| Formula | Space group | Functional | Remark | ΔEf [eV/atom] | experiment |
|---|---|---|---|---|---|
| CoCuAl2 | Fm-3m | DFT-PBEsol | - | -0.39 | - |
| ZnCS3 | R-3c | DFT-PBE | doubtful: it includes the strain energy of another functional's geometry | 0.03 | - |
| TaMoCN | P3m1 | DFT-r2SCAN | - | -0.50 | - |
| NbMoSiC | P-6m2 | DFT-PBEsol | - | -0.44 | - |
| Hf3TiN4 | Pm-3m | DFT-r2SCAN | - | -1.88 | - |
| TaNbC2 | P-6m2 | DFT-r2SCAN | - | -0.28 | - |
| TaTiAl6 | Cmmm | DFT-PBEsol | - | -0.37 | - |
| ordered SrTe0.25S0.75 | Pm-3m | DFT (LDA) | - | -2.11 | - |
| LaGa6 | Pm-3m | MACE-MPA-0 (machine-learned potential) | - | 0.21 | - |
| BN | F-43m | DFT-r2SCAN | doubtful: it includes the strain energy of another functional's geometry | -1.32 | formation enthalpy -266.8 kJ/mol (cubic (c-BN), 298 K, fluorine combustion calorimetry) |
| Cu3OI | Pm-3m | DFT-r2SCAN | doubtful: it includes the strain energy of another functional's geometry | -0.06 | - |
| Ba2InVO6 | Fm-3m | DFT-r2SCAN | - | -2.74 | - |
| ScYN2 | P4/nmm | MACE-MPA-0 (machine-learned potential) | - | -1.79 | - |
| ilmenite CdTiO3 | R-3 | DFT (LDA) | - | -2.60 | formation enthalpy -1186.6 kJ/mol (hexagonal, 298 K) |
| L12 AuCu3 | Pm-3m | DFT-r2SCAN | doubtful: it includes the strain energy of another functional's geometry | -0.04 | formation enthalpy -26.8 kJ/mol, or -0.0694 eV/atom (L12) |
| Ag2PtCl6 | Fm-3m | SCAN | doubtful: it includes the strain energy of another functional's geometry | -0.50 | - |
| TiSiC2 | P3m1 | MACE-MPA-0 (machine-learned potential) | - | -0.13 | - |
| TiO2 | Pnma | DFT-PBEsol | - | -3.10 | TiO2 (tetragonal): formation enthalpy -945.4 kJ/mol (298 K) |
| NiAgCu2 | I4/mmm | DFT-PBE | doubtful: it includes the strain energy of another functional's geometry | 0.14 | - |
| TaRhCo2 | P4/mmm | DFT (LDA) | - | -0.41 | - |
| Sn3Si5 | P-4m2 | DFT-PBEsol | - | 0.14 | - |
| AlMoC2 | P-6m2 | DFT-PBE | - | 0.17 | - |
| BeCuS2 | P-4m2 | PET-OMat-S (machine-learned potential) | - | -0.58 | - |
| Sr2PdO3 | Immm | DFT (LDA) | doubtful: it includes the strain energy of another functional's geometry | -2.38 | - |